r2SCAN+rVV10 gives the reaction N-H* + SiH2(NMe2)2 → N-SiH2(NMe2)* + HNMe2 (first ligand exchange) on β-Si3N4(0001) with 6.0 NH2 and 6.0 NH per nm² (1.50 nm² cell) a ΔZPE (adsorbed reactants → transition state) of -0.06 eV, a zero-point correction to ETS − E(separated reactants) of -0.04 eV, a ZPE correction to the pre-reaction adsorption energy of 0.02 eV and a ZPE contribution to ΔE_rxn (separated products relative to separated reactants) of 0.00 eV. r2SCAN with HSE06 band edges gives Be on the Ga site (BeGa) in corundum-type Ga₂O₃ (dopant-favourable growth limit, (Δμ_Be, Δμ_Ga) = (-4.89, -3.53) eV with respect to the elements) (remark: not checked against measurements) a defect formation energy of the +3 charge state for EF at the valence band edge of 0.53 eV, a defect formation energy of the +2 charge state for EF at the valence band edge of 0.91 eV, a defect formation energy of the +1 charge state for EF at the valence band edge of 1.81 eV, a defect formation energy of the 0 charge state for EF at the valence band edge of 3.06 eV, a defect formation energy of the -1 charge state for EF at the valence band edge of 4.16 eV and a defect formation energy at mid-gap of 1.84 eV. DD-PBE0 on HSE06 geometries predicts that the Mn–Ge complex (MnGa–GeGa) in wurtzite GaN (charge +1, spin 2, about C1 symmetry, nucleus: Mn with 4 N at 1.92 to 2.08 Å, part of the defect and with the most spin) (remark: not checked against measurements) has a CQ(⁵⁵Mn) of 91.5 MHz. r2SCAN gives interfacial diffusion of Zn at the Cu(111)/α-quartz SiO₂(0001) coincidence interface with O termination (coincidence-site match of 4:1 surface cells, θ = 0°, SiO₂ strain 2.8%, 2.8%) (remark: this method missed its lab check; an idealized interface; may depend on the cell's width) a Q along [1̄01] (formation + migration) of 1.11 eV, a Q along [12̄1] (formation + migration) of 1.11 eV, an activation energy in the easiest direction minus the bulk value of -0.80 eV and a Qgb − Qv + E_seg (minimum over directions, E_seg < 0 for segregation) of -1.21 eV.